Computed values

1. Mn2PtNi (Pmmm): PET-OMat-S (machine-learned potential) (remark: without LO-TO splitting) highest Γ-point phonon frequency 267 cm⁻¹